Simulation summary

[DFT-HSE06] ordered K0.25Na0.75CuS (space group C2/m, monoclinic): mixing energy relative to KCuS and NaCuS in the P63/mmc structure = 11.20 meV/atom